Simulation summary

crystal	symmetry	system	theory	remark	result
amorphous indium-gallium oxide (1:2 In:Ga)	-	O atom (bonded to 1 In and 2 Ga; to 1 In and 3 Ga without the defect; 2.09 Å from the defect) at an O vacancy (charge +2; the missing O was bonded to 1 In and 2 Ga; nearest metals Ga at 2.1 Å, In at 2.1 Å, Ga at 2.2 Å, Ga at 2.6 Å and Ga at 3.4 Å)	r²SCAN	such values missed their lab check; a learned potential made the glass	¹⁷O quadrupole coupling C_Q (eQV_zz/h) 5.69 MHz; asymmetry parameter of the nuclear quadrupole interaction 0.38
amorphous In-Ga-Zn oxide (In:Ga:Zn = 10:1:1)	-	In atom (bonded to 4 O; 3.67 Å from the defect) at an O vacancy with one H 3.1 Å away (charge -1; as H on metal; the missing O was bonded to 4 In; the metals nearest to the vacant site are In at 1.7 Å, In at 1.9 Å, In at 2.2 Å, In at 3.1 Å and In at 3.7 Å)	LAK on r²SCAN geometries	such values missed their lab check, which had only other elements; a learned potential made the glass; it may ionize in a larger cell; metals trap two of the electrons, and in HSE06 such forms are almost never as stable as charge +1	quadrupole coupling constant C_Q of ¹¹⁵In 103 MHz
diamond-cubic germanium	Fd-3m	N–O complex (N_Ge–O_i), at the measured lattice, charge +1, Cs symmetry, local vibrational mode: the 3rd highest of 5, shared by the defect's O and N	HSE06	-	harmonic frequency calculated in the 64-atom host supercell with one k-point 427 cm-1
monoclinic ZrO2	P21/c	Cl on O's site next to a vacancy of O, charge 0, spin 1/2, on the O site with 3 Zr at a mean 2.09 Å and the O site with 3 Zr at a mean 2.09 Å, about C1 symmetry, nucleus: Zr with 7 O at 2.07 to 2.27 Å, 3.09 Å from the atom with the most spin	DD-PBE0 on HSE06 geometries	hardly checked against measurements for such a metal; the orbital term is left out, and may be large; the isotropic part lacks core polarization	anisotropic component (A∥ − A_iso)/2 of the ⁹¹Zr hyperfine tensor -7.27 MHz
baddeleyite-type hafnium oxide	-	Lu–Nb complex (Lu_Hf–Nb_Hf), charge -1, spin 1/2, about C1 symmetry, nucleus: Lu with 7 O at 2.15 to 2.34 Å, part of the defect, 3.29 Å from the atom with the most spin	DD-PBE0 on HSE06 geometries	the isotropic part lacks core polarization	isotropic hyperfine constant a_iso of lutetium-175 15.9 MHz; anisotropic ¹⁷⁵Lu hyperfine constant b (A∥ = a + 2b) 0.77 MHz
amorphous In-Zn oxide (In:Zn = 1:2)	-	O atom (bonded to 2 In and 2 Zn; 3.48 Å from the defect) at an O vacancy (charge +2; the missing O was bonded to 1 In and 3 Zn; nearest metals Zn at 2.5 Å, In at 2.8 Å, Zn at 2.9 Å, Zn at 3.0 Å and Zn at 3.1 Å)	r²SCAN	not checked against measurements; a learned potential made the glass; without the cell's charged background, about 0.2 eV higher per unit of positive charge; with the core hole its sign may differ	initial-state O 1s core-level shift (CLS) from the mean O binding energy in the defect-free film 0.34 eV; O 1s binding energy shift in the initial-state approximation, relative to the same atom without the defect 0.23 eV
hexagonal boron nitride	-	B–Be complex (B_N–Be_B), at the measured lattice, charge +3, atom: Be with 3 N at 1.73 to 1.78 Å and 1 B at 2.00 Å, part of the defect	r²SCAN ΔSCF	such values missed their lab check, which had only other elements	Be 1s binding energy minus that of beryllium substituting for boron in charge state -1 8.00 eV
α-alumina	-	N–Zn complex (N_O–Zn_Al), charge 0, spin 1, about C1 symmetry, nucleus: O with 4 Al at 1.85 to 2.03 Å, 2.7 Å from the atom with the most spin	r²SCAN on HSE06 geometries	-	¹⁷O nuclear quadrupole coupling e²Qq/h 2.09 MHz; Voronoi spin population of the atom 0.044 electrons
elementary step cyclo[C(CH3)(SiI3)CHCHCHCH]* → cyclo[C(CH3)(SiI2)CHCHCHCH]* + I* on ZrSi2(021) with Si termination (lattice setting c < a < b)	-	-	harmonic transition-state theory on r²SCAN+rVV10//rev-vdW-DF2	the same calculation in rev-vdW-DF2 missed its lab check on barriers	log10 of the forward rate coefficient in s⁻¹ at 200 °C 8.8; log10 of the forward rate coefficient in s⁻¹ at 300 °C 9.5; log10 of the forward rate coefficient in s⁻¹ at 400 °C 9.9; log10 kb (s⁻¹ per site, unit coverages) at 300 °C -3.5; log10 of the reaction probability per incident gas molecule at 300 °C 0.0
Si(111) surface covered with adsorbed hydrogen	-	reaction GaCH3(g) + H* → GaH(CH3)* (insertion in a surface bond) at a surface Si atom, 1.15 nm² cell	r²SCAN+rVV10	-	new Ga-Si bond length in the product 2.40 angstrom; new Ga-H bond length in the product 1.56 angstrom
rutile SnO2	P42/mnm	vanadium (V, which isn't a vacancy) on Sn's site, net spin 1 μB at charge +2 and 0 μB at charge +1	HSE06 + one-dimensional multiphonon theory	the carrier changes its orbital on the way; from an extrapolated curve; such values missed their lab check badly, and real capture can be far faster	direct MPE hole capture cross section at room temperature (initial charge +1) 2.4e-21 cm²; direct MPE hole capture cross section at 450 K (initial charge +1) 8.3e-20 cm²; nonradiative hole capture coefficient at room temperature, direct multiphonon emission, for a centre initially in charge state +1 2.4e-14 cm³/s; Ea(σp) near 300 K, q = +1 before capture 0.26 eV
amorphous In-Ga-Zn oxide (In:Ga:Zn = 1:2:1)	-	O atom (bonded to 1 In, 1 Ga and 1 Zn; 2.84 Å from the defect) at an O vacancy holding one H (charge -1; as H on metal; the missing O was bonded to 1 In, 1 Ga and 1 Zn; nearest metals Zn at 1.7 Å, Ga at 1.9 Å, In at 2.6 Å, Ga at 3.0 Å and Ga at 3.4 Å)	LAK on r²SCAN geometries	such values missed their lab check; a learned potential made the glass; it may ionize in a larger cell; metals trap two of the electrons, and in HSE06 such forms are almost never as stable as charge +1	¹⁷O quadrupole coupling C_Q (eQV_zz/h) 5.38 MHz